Calculated properties

r2SCAN+rVV10 run on Hf(NMe2)4 adsorbed on Ge(100)-(2×1), with one SH and one H on each dimer, and every SH on the same side of the row, adsorbed without dissociation, 0.78/nm² (remark: at best metastable, as a reacted form is lower in r2SCAN+rVV10) finished: distortion energy of the surface on adsorption = 0.02 eV, adsorbate strain energy (distortion/interaction analysis) = 0.03 eV, interaction energy (E_int) of the distorted fragments, adsorbate and surface = -0.82 eV, nonlocal dispersion contribution to the adsorption energy = -0.57 eV